First-principles data

Cd5S3SeTe [R3m], (11-20) surface, 6.4 Å film / DFT-PBEsol / electron affinity 4.08 eV
MgCdZn₂O₄ [P3m1], (11-20) surface, d_slab = 6.6 Å / PBE+D3 / electron affinity 4.02 eV
příbramite (CuSbSe2) [Pnma], (010) surface, 8.1 Å film / DFT-PBEsol / electron affinity 4.42 eV [experiment: CuSbSe2 (Pnma): electron affinity 3.84 eV (hydrazine solution-processed film, from valence band edge plus gap)]
Sb₂SeTe₂, two-dimensional structure / DFT-HSE06 (remark: doubtful) / electron affinity 4.54 eV
MgZn₄S₅ [R3m], (11-20) surface, d_slab = 3.9 Å / DFT-PBEsol / electron affinity 3.28 eV
hafnium silicate [Cmmm], (010) surface, d_slab = 16.3 Å / HSE06@PBE / electron affinity 5.01 eV
sodium yttrium sulfide [R-3m], (11-20) surface, d_slab = 8.0 Å / PBE0@PBE / electron affinity 1.77 eV
TiSn₃S₇Se, two-dimensional structure / DFT-r2SCAN / electron affinity 6.01 eV
wolframite nickel tungstate, (001) surface, d_slab = 9.8 Å / DFT-PBEsol / electron affinity 6.01 eV
KTlCl₂ [P-3m1], (10-10) surface, d_slab = 3.7 Å / PBE+D4 / electron affinity 2.39 eV
aluminium chloride, Ge dopant on an Al site (Ge_Al) in a sheet, Ge doping level: 12.5% / DFT-PBE / electron affinity 6.04 eV
cadmium hafnate [R3c], (11-20) surface, d_slab = 11.0 Å / DFT-r2SCAN / electron affinity 3.76 eV
SiGe₂N₄ [P2₁/m], (010) surface, d_slab = 7.6 Å / DFT-r2SCAN / electron affinity 4.77 eV
wurtzite indium nitride, (11-20) surface, d_slab = 7.1 Å / DFT-PBE / electron affinity 4.83 eV [experiment: InN (P63mc): electron affinity 5.7 eV]
InAlCO [P3m1], (11-20) surface, d_slab = 3.4 Å / DFT-PBE / electron affinity 4.45 eV
MoWS₂Se₂, two-dimensional structure / DFT-r2SCAN (remark: doubtful) / electron affinity 4.30 eV